First-principles data

| Crystal | Functional | Electron barrier [eV] |
|---|---|---|
| A-type sesquioxide-type La2O3 (0001) with an In (101) overlayer | r2SCAN+rVV10 with HSE06 band edges | 1.69 |